compound & symmetry & case & lab value & method & remark & result \\
\hline
Ge3BiGaTe6 & R3m & - & - & rVV10 & - & formation energy per atom -0.14 eV/atom \\
wadsleyite-type Zn2SiO4 & - & - & Zn2SiO4 (willemite, R-3): static permittivity = 6.6 (ceramic, microwave frequency) & r2SCAN & - & low-frequency dielectric constant 11.7 \\
RbSrCaO6I & R3 & - & - & PBEsol & - & lowest zone-center optical phonon frequency (negative if imaginary) 80.99 1/cm; mean electronic dielectric constant ε_∞ 3.272; directionally averaged long-wavelength refractive index 1.809 \\
barium lead sulfide (BaPb3S4) & Cmmm & -0.8% uniaxial strain along [010] & - & r2SCAN & - & longest Pb bond length in the first coordination shell 3.050 Å; mean transverse normal strain 0.100 % \\
B4PAs2Sb & Pmm2 & -0.5% biaxial strain in the (100) plane & - & r2SCAN & - & a-axis lattice constant 3.421 Å; lattice constant b 3.402 Å; lattice constant c 9.674 Å; crystallographic density D_x 5.101 g/cm³; nearest-neighbor distance averaged over all atoms 2.065 Å; shortest bond length from P to its first coordination sphere 2.004 Å \\
CuAu3Sb8 & C2/m & - & - & r2SCAN+SOC & - & volume 25.5 Å³ per atom \\
CaHOAt & C2/m & - & - & PBEsol & - & directionally averaged hole effective mass (harmonic mean) 0.662 m_0; Voigt–Reuss–Hill shear modulus 9.64 GPa; VRH-averaged elastic modulus E 25.89 GPa; Poisson's ratio (Voigt–Reuss–Hill average) 0.343; longitudinal sound speed in the polycrystalline material 2.798 km/s; polycrystalline shear wave velocity 1.367 km/s \\
Ti2AuAgAl2 intermetallic & P-6m2 & - & - & PBEsol+SOC & - & DOS within ~0.2 eV of E_F 0.920 states/eV per atom \\
Pb4SbSe2Br & I4/mmm & - & - & r2SCAN & - & maximum phonon frequency at Γ (simulation cell) 137.2 1/cm \\
NbWIrCu intermetallic & Pmm2 & - & - & PBEsol & - & electrical resistivity at 300 K 21.6 uOhm cm \\
silver copper indium sulfide (AgCu2InS4) & I-42m & on the lattice of AgCu2GaS4 & - & HSE12s & - & calculated electronic band gap 0.00 eV \\
Cd4SnSSe4 & R3m & - & - & LDA & - & volume 21.8 Å³ per atom \\
pyrochlore Lu2Ti2O7 & - & -0.5% uniaxial strain along [001] & - & DD-RSH-CAM & - & calculated electronic band gap 5.47 eV \\
TaW3 intermetallic & P4/mmm & - & - & PBEsol & - & DOS within ~0.2 eV of E_F 0.381 states/eV per atom; mean Fermi velocity ⟨v_F⟩ 7.798 10⁵ m/s; directionally averaged bare plasma frequency 7.280 eV; basal-plane Drude plasma energy ħω_p 7.282 eV; Drude ħω_p (c-axis component) 7.274 eV; orientationally averaged ρλ figure of merit 8.944 10⁻¹⁶ Ω m² \\
tetragonal SrRuO3 & I4/mcm & -1% uniaxial strain along [001] & - & r2SCAN & without LO-TO splitting & highest phonon wavenumber at q = 0 (without LO–TO splitting) 676 1/cm \\
gold indium lead antimonide (Au2In2PbSb) & R3m & - & - & r2SCAN-L & - & DOS within ~0.2 eV of E_F 0.386 states/eV per atom \\